Simulation summary

r2SCAN run on near-interface N_O in an a-SiO₂/a-InGaZnO₄ stack, 2.5 Å from interface 1 in a-InGaZnO₄, coordinated by 1 Ga, 1 In and 1 Zn (remark: one site in one model; a metastable level in HSE06; the glass itself may hold the carrier; a nearby site is lower; a lower state of another sort isn't counted; includes a wider rearrangement of the stack; not converged with the cell's size; the same calculation in HSE06 missed its lab check) finished: defect level (+3/+2) above E_V of a-InGaZnO₄ = 0.38 eV